First-principles data

Within PBEsol on HSE06 geometries, a N–Sc defect pair (N_O–Sc_Hf) in polar orthorhombic HfO2 (#29) (charge +1, spin 1/2, on the O site with 3 Hf at a mean 2.10 Å, about C1 symmetry, nucleus: N with 1 O at 1.39 Å, 1 Sc at 2.08 Å and 1 Hf at 2.19 Å, part of the defect and with the most spin) (remark: the electron may be partly the host's own) is found to have a ¹⁴N isotropic hyperfine coupling constant of 18.9 MHz, a ¹⁴N dipolar HFCC A_dip (A∥ = A_iso + 2A_dip) of 35.7 MHz, a ¹⁴N quadrupole coupling constant e²qQ/h of -6.82 MHz and a spin-up minus spin-down electron count in the atom's Voronoi cell of 0.706 electrons.